First-principles data

* alpha-aluminium oxide (R$\bar{3}$c), Ga-C pair (GaAl–CAl), charge +1, atom: C with 3 O at 1.30 Å, part of the defect: HSE06 ΔSCF on r²SCAN geometries (remark: such values missed their lab check) C 1s XPS chemical shift vs. C on the Al site (q = +1) -0.03 eV
* diamond (carbon), substitutional Hf atom (HfC), charge 0, atom: C with 4 C at 1.53 to 1.59 Å and 1 Hf at 2.59 Å, 2.6 Å from the defect: HSE06 ΔSCF on r²SCAN geometries (remark: such values missed their lab check) C 1s core-level shift (CLS) referenced to the ideal bulk crystal 0.57 eV
* bare monoclinic HfO2(-111), C atom (bonded to 2 H, C and S) of intact adsorbed EtSH, coverage 0.76 per nm²: PBEsol ΔSCF on r²SCAN+rVV10 geometries (remark: not checked against measurements; at best metastable, as a reacted form is lower) core-level C 1s binding-energy shift (relative to C bonded to 2 H, C and S in gaseous EtSH) -0.69 eV
* O-covered Ir(111) (0.25 ML, fcc sites, 2×2), C atom (bonded to H and 2 C, and to Ir of the surface) of intact adsorbed MgCp2, adsorption density 0.98 nm⁻²: RPBE ΔSCF on r²SCAN+rVV10 geometries (remark: not checked against measurements; partly dissociated, with a bond stretched by over 18%) core-level C 1s binding-energy shift (relative to C bonded to H, 2 C and Mg in gaseous MgCp2, after adding the adsorbate-free surface's work function) -0.64 eV
* a-Si$_3$N$_4$ with 4.3 NH$_2$ sites and 4.3 NH sites per nm² of surface, C atom (bonded to 3 H and N; one of 8 alike) of intact adsorbed Ti(NMe2)4, adsorption density 0.86 nm⁻²: PBEsol ΔSCF on r²SCAN+rVV10 geometries (remark: not checked against measurements; one small patch, and a learned potential made the glass; the surface is metastable, as it has a lower form; partly dissociated, with a bond stretched by over 18%; a bond of the surface opens) C 1s BE shift (ref. C bonded to 3 H and N in TDMAT gas) -0.92 eV
* hydrogen-passivated Si(111) surface with one H per outermost Si atom, C atom (in C5H9O2; bonded to H, O and 2 C) of reacted acetylacetone (enol) (turned into C5H9O2 (with H from the slab, on Si)), adsorption density 0.87 nm⁻²: r²SCAN ΔSCF on r²SCAN+rVV10 geometries (remark: not checked against measurements; other products may be lower) shift in carbon 1s binding energy from that of carbon bonded to O and 2 C in gaseous acetylacetone at heavy-atom distances of 1.25, 1.43 and 1.50 Å -1.80 eV, initial-state part of the C 1s shift (relative to C bonded to O and 2 C in gaseous Hacac, 1.25, 1.43 and 1.50 Å from its heavy neighbours) -0.28 eV, final-state (screening) part of the C 1s shift (relative to C bonded to O and 2 C in gaseous Hacac, 1.25, 1.43 and 1.50 Å from its heavy neighbours) -1.52 eV
* bare C54-TiSi2(001), C atom (bonded to 3 F and C; C-F 1.32 to 1.41 Å, C-C 1.52 Å) of intact adsorbed hexafluoroacetylacetone (enol), coverage 0.64 per nm²: PBEsol ΔSCF on r²SCAN+rVV10 geometries (remark: not checked against measurements; the thin slab distorts; the surface is metastable, as it has a lower form) core-level C 1s binding-energy shift (relative to C bonded to 3 F and C in gaseous Hhfac, 1.34, 1.34, 1.34 and 1.52 Å from its heavy neighbours, after adding the adsorbate-free surface's work function) -3.06 eV
* amorphous SiO2 with 4.1 Si-CH3 per nm², C atom (in CH2O2; bonded to H and 2 O, and to C of the surface) of reacted HCOOH (turned into C2H5O2 (with CH3 from the slab, on Si)), coverage 0.69 per nm²: PBEsol ΔSCF on r²SCAN+rVV10 geometries (remark: not checked against measurements; one small patch, and a learned potential made the glass; other products may be lower) C 1s BE relative to that of C coordinated to H and 2 O in HCOOH vapor -2.43 eV
* adsorbate-free Cu(111), C atom (bonded to H and 2 C; one of 4 alike) of intact adsorbed MgCp2, adsorption density 1.14 nm⁻²: PBEsol ΔSCF on r²SCAN+rVV10 geometries (remark: not checked against measurements; partly dissociated, with a bond stretched by over 18%; at best metastable, as a reacted form is lower) core-level C 1s binding-energy shift (relative to C bonded to H, 2 C and Mg in gaseous MgCp2, after adding the adsorbate-free surface's work function) -1.32 eV
* adsorbate-free Mo(110), C atom (bonded to 3 H and Si; one of 4 alike) of intact adsorbed SiMe3(NHSiMe3), adsorption density 0.89 nm⁻²: RPBE ΔSCF on r²SCAN+rVV10 geometries (remark: not checked against measurements; the hole is probably overscreened in this small cell; a charge-transfer final state, so the main line may lie higher) core-level C 1s binding-energy shift (relative to C bonded to 3 H and Si in gaseous SiMe3(NHSiMe3), after adding the adsorbate-free surface's work function) 0.04 eV
* bare Rh(111), C atom (bonded to 3 H and N; one of 6 alike) of intact adsorbed SiH(NMe2)3, coverage 1.01 per nm²: r²SCAN ΔSCF on r²SCAN+rVV10 geometries (remark: not checked against measurements; partly dissociated, with a bond stretched by over 18%; at best metastable, as a reacted form is lower) C 1s core-level shift (CLS) referenced to C with 3 H and one N as bonded neighbors in the free SiH(NMe2)3 molecule, corrected by adding the work function of the adsorbate-free surface -1.06 eV, initial-state part of the C 1s shift (relative to C bonded to 3 H and N in gaseous SiH(NMe2)3, after adding the adsorbate-free surface's work function) 1.36 eV, final-state (screening) part of the C 1s shift (relative to C bonded to 3 H and N in gaseous SiH(NMe2)3, after adding the adsorbate-free surface's work function) -2.42 eV
* bare Si0.5Ge0.5(100), with buckled dimers (p(2×2)), C atom (bonded to H, N and C; one of 2 alike) of intact adsorbed pyridine, coverage 0.82 per nm²: PBEsol ΔSCF on r²SCAN+rVV10 geometries (remark: not checked against measurements; one random arrangement of the alloy; less sure, as electrons probably drifted into a level that the hole pulls down) core-level C 1s binding-energy shift (relative to C bonded to H, N and C in gaseous pyridine) -0.63 eV
* adsorbate-free Al(111), C atom (bonded to 3 H and Al; one of 2 alike) of intact adsorbed AlMe2Cl, adsorption density 0.91 nm⁻²: r²SCAN ΔSCF on r²SCAN+rVV10 geometries (remark: not checked against measurements) C 1s core-electron binding energy shift (ΔCEBE) relative to C attached to 3 H and Al in an isolated (CH3)2AlCl molecule, once the adsorbate-free surface's work function is added -2.52 eV, initial-state part of the C 1s shift (relative to C bonded to 3 H and Al in gaseous AlMe2Cl, after adding the adsorbate-free surface's work function) -0.33 eV, final-state (screening) part of the C 1s shift (relative to C bonded to 3 H and Al in gaseous AlMe2Cl, after adding the adsorbate-free surface's work function) -2.19 eV
* 4H-carborundum, vacancy-O pair (VC–OC), 4H polytype, charge +2, on the C site with 4 Si at 1.89 Å and the C site with 4 Si at 1.88 to 1.90 Å, atom: C with 4 Si at 1.85 to 1.92 Å, 3.0 Å from the defect: PBEsol ΔSCF on r²SCAN geometries (remark: such values missed their lab check) C 1s core-level shift relative to the same site in the perfect crystal 1.02 eV, C 1s binding energy minus its site-averaged value in the defect-free lattice 1.00 eV
* clean (10$\bar{1}$0) surface of AlN, C atom (bonded to 2 C and O, and to N of the surface) of intact adsorbed acetylacetone (enol), adsorption density 1.08 nm⁻²: r²SCAN ΔSCF on r²SCAN+rVV10 geometries (remark: not checked against measurements; at best metastable, as a reacted form is lower) shift in carbon 1s binding energy from that of carbon bonded to O and 2 C in gaseous acetylacetone at heavy-atom distances of 1.31, 1.38 and 1.49 Å -0.01 eV, initial-state part of the C 1s shift (relative to C bonded to O and 2 C in gaseous Hacac, 1.31, 1.38 and 1.49 Å from its heavy neighbours) 1.33 eV, final-state (screening) part of the C 1s shift (relative to C bonded to O and 2 C in gaseous Hacac, 1.31, 1.38 and 1.49 Å from its heavy neighbours) -1.34 eV
* O-precovered Ru(0001) (0.25 ML, hcp sites, 2×2), C atom (bonded to 3 C and Ru; one of 2 alike) of intact adsorbed Ru(EtCp)2, adsorption density 0.99 nm⁻²: PBEsol ΔSCF on r²SCAN+rVV10 geometries (remark: not checked against measurements; the hole is probably overscreened in this small cell) core-level C 1s binding-energy shift (relative to C bonded to 3 C and Ru in gaseous Ru(EtCp)2, after adding the adsorbate-free surface's work function) 0.00 eV